DFT-PBEsol run on WPdGe [P-62m] (remark: doubtful: it includes the strain energy of another functional's geometry) finished: ΔE_f = 0.07 eV per atom
DFT-PBE run on spinel silicon nitride finished: electron effective mass = 0.39 m_0; vs measured: Si3N4 (amorphous): electron mass = 0.5 m_e (film, approximate value)